Compound & Symmetry & Theory & Specific heat at constant volume at 298 K [J g⁻¹ K⁻¹] \\
\hline
B1 aluminium nitride & - & r2SCAN meta-GGA & 0.767 \\
CuMg(SeO$_3$)$_2$ & C2/m & r2SCAN meta-GGA & 0.549 \\
Sc$_4$SeS$_5$ & C2/m & r2SCAN meta-GGA & 0.540 \\
Zr$_2$O(AsO$_4$)$_2$ & Cmce & r2SCAN meta-GGA & 0.496 \\